First-principles data

Crystal & Space group & Functional & Remark & Result \\
\hline
IrSn₂O₆ & Pmma & r2SCAN & the magnetic order is undecided & maximum on-site magnetic moment 0.25 μ_B; volume magnetization μ0M 0.00 T; magnitude of the spin polarisation P at the Fermi energy 0.00 %; energy of the lowest non-ferromagnetic order relative to the ferromagnetic state -2 meV per magnetic atom \\
Os₂LaLi₂O₇ & Cmc2₁ & r2SCAN & - & maximum on-site magnetic moment 1.03 μ_B; volume magnetization μ0M 0.00 T; energy of the lowest non-ferromagnetic order relative to the ferromagnetic state -83 meV per magnetic atom \\
V₇S₁₅ & P1̄ & r2SCAN+rVV10 & the magnetic order is undecided & maximum on-site magnetic moment 1.82 μ_B; volume magnetization μ0M 0.37 T; magnitude of the spin polarisation P at the Fermi energy 85 %; energy of the lowest non-ferromagnetic order relative to the ferromagnetic state 0.0 meV per magnetic atom \\
Ti6Sn2O & P-3m1 & r2SCAN & the magnetic order is undecided & maximum on-site magnetic moment 0.22 μ_B; volume magnetization μ0M 0.00 T; magnitude of the spin polarisation P at the Fermi energy 0.00 %; energy of the lowest non-ferromagnetic order relative to the ferromagnetic state -2 meV per magnetic atom \\
Al₅Mg₁₉Ba₆ & F4̄3m & r2SCAN & - & maximum on-site magnetic moment 0.75 μ_B; volume magnetization μ0M 0.05 T; magnitude of the spin polarisation P at the Fermi energy 13 % \\
RuCrCa₆N₆ & R3 & r2SCAN & the magnetic order is undecided & maximum on-site magnetic moment 0.44 μ_B; volume magnetization μ0M 0.00 T; magnitude of the spin polarisation P at the Fermi energy 99 %; energy of the lowest non-ferromagnetic order relative to the ferromagnetic state 1 meV per magnetic atom \\
Ba₂₁P₄S₁₄ & C2/m & r2SCAN+rVV10 & the magnetic order is undecided & maximum on-site magnetic moment 0.03 μ_B; volume magnetization μ0M 0.01 T; magnitude of the spin polarisation P at the Fermi energy 28 % \\
Rh₃CsO₆ & Cm & r2SCAN & the magnetic order is undecided & maximum on-site magnetic moment 0.16 μ_B; volume magnetization μ0M 0.00 T; magnitude of the spin polarisation P at the Fermi energy 0.00 %; energy of the lowest non-ferromagnetic order relative to the ferromagnetic state 0.0 meV per magnetic atom \\